First-principles data

## Ar–Zr pair (neutral atoms, isolated), lowest-energy spin-unrestricted solution found
scalar-relativistic LDA results
remark: unlike r2SCAN's
net number of unpaired spins (2.4 Å apart): 2

## HfO<sub>4</sub>Zr in Pc, O vacancy, polar orthorhombic phase, Hf and Zr in alternate (001) planes, charge +1, spin 1/2, on the O site with 1 Hf and 2 Zr at a mean 2.11 Å, about C1 symmetry, nucleus: Zr with 6 O at 2.01 to 2.25 Å, 3.94 Å from the atom with the most spin
DD-PBE0 on HSE06 geometries results
quadrupole coupling eQVzz/h of ⁹¹Zr: -40.6 MHz
net spin on the atom (in its Voronoi cell): 0.152 electrons

## reaction SiN(C(CH3)(NCH3))(CH3)* → Me-amd* + Si* on Ni-terminated δ-Ni2Si(100) (axes b < a < c), Me-amd: N,N'-dimethylacetamidinate
optB88-vdW//rev-vdW-DF2 results
remark: not checked against measurements; the surface itself rearranges
reaction energy (each species adsorbed separately): 0.20 eV

## NiSi<sub>2</sub> in Fm-3m, H substituting for Ni in an off-center position
PBEsol results
remark: not checked against measurements; the real crystal may never be dilute in its defects
formation energy relative to that of H's most stable site (extreme Ni-rich limit, where a native defect costs no energy): 1.43 eV
formation energy relative to that of H's most stable site (extreme Si-rich limit, where a native defect costs no energy): 0.00 eV
formation energy relative to that of H's most stable site (chemical potentials midway between their two extremes): 0.37 eV

## B2H6 adsorbed on bare monoclinic ZrO2(-111), coverage 0.75 per nm², intact
rev-vdW-DF2//r2SCAN+rVV10 results
remark: not checked against measurements; at best metastable, as a reacted form is lower in r2SCAN+rVV10
adsorption energy (negative if bound): -0.50 eV

## 4H-CSi in P6<sub>3</sub>mc, S substituting for C, 4H, hex. C lattice site, uncharged, 1E+20 defects/cc
r2SCAN + T-matrix and Boltzmann transport results
remark: this method missed its lab check
mean phonon-defect scattering rate from the mass change alone (2 THz): 0.037 ns⁻¹
mean phonon-defect scattering rate from the mass change alone (3 THz): 0.20 ns⁻¹
mean phonon-defect scattering rate from the mass change alone (4 THz): 0.71 ns⁻¹
mean phonon-defect scattering rate from the mass change alone (6 THz): 5.2 ns⁻¹
mean phonon-defect scattering rate from the mass change alone (8 THz): 32 ns⁻¹
mean phonon-defect scattering rate from the mass change alone (12 THz): 18 ns⁻¹

## Ag in Fm-3m, substitutional Se solute on the Ag site at a coherent (111) twin boundary
r2SCAN (VASP) results
relaxation volume (far from the fault): -0.2 Å³

## O/Rh(100) with 10.5 O atoms nm⁻² adsorbed on the originally clean surface, reaction 1/2 O2(g) → O(surface), simulation cell with a 1.15 nm² cross-section parallel to the surface
rev-vdW-DF2//r2SCAN+rVV10 results
remark: r2SCAN+rVV10 missed its lab check; a rebuilt layer, which a real surface needn't reach
mean reaction energy (from zero up to this coverage): -1.82 eV
mean reaction energy (from 7.0 per nm² up to this coverage): -1.35 eV

## Q³ α-cristobalite SiO<sub>2</sub>(101) surface (4.9 SiOH nm⁻²), band of the bend of OH bonded to Si (the lower in wavenumber of 2 such; 2 modes per cell) at the reacting site after the step Hf-O-H* + HfCl4 → Hf-O-HfCl3* + HCl (earlier: HfCl4 binds at O-H and loses Cl as HCl, then H2O replaces the grafted group's Cl with OH, releasing HCl (three times)), cell covering 1.6 square nanometres
r2SCAN+rVV10 results
remark: not checked against measurements; the product may have lower forms; less sure, as it couples to atoms that were held
infrared intensity (per cell, field normal to the surface): 81 km/mol

## rutile TiO<sub>2</sub> supercell (8 formula units) containing 1 interstitial Li plus 1 In substituting for Ti, most stable of the configurations tested, unstressed P1 structure, axes as in ideal rutile with a ≤ b
r2SCAN+rVV10 results
remark: not checked against measurements; functionals disagree on how polar it is; undoped rutile TiO2 comes out much too soft; includes local shifts around the defects
mean polar displacement of Ti along a: 0.019 Å
mean polar displacement of Ti along b: 0.034 Å
mean polar displacement of Ti along c: 0.013 Å

## amorphous InGaZnO4 of low density (5.24 g/cm³), O atom (bonded to 1 In, 1 Ga and 1 Zn; 2.64 Å from the defect) at an O vacancy holding one H (charge -1; as H on metal; the missing O was bonded to 2 In, 1 Ga and 1 Zn; nearest metals Zn at 1.8 Å, Ga at 1.9 Å, In at 2.0 Å, In at 2.6 Å and In at 3.8 Å)
HSE06 on r2SCAN geometries results
remark: such values missed their lab check; a learned potential made the glass; it may ionize in a larger cell; metals trap two of the electrons, and in HSE06 such forms are almost never as stable as charge +1
quadrupole coupling C_Q of ¹⁷O: 5.56 MHz

## gaseous InF2I
rev-vdW-DF2//r2SCAN+rVV10 results
remark: only r2SCAN+rVV10 has a lab check's verdict
dimerisation energy (per dimer, negative if bound): -1.78 eV